WSiS$_{4}$ [Pca2$_{1}$] / HSE06+D3 / E$_{form}$: -0.78 eV/atom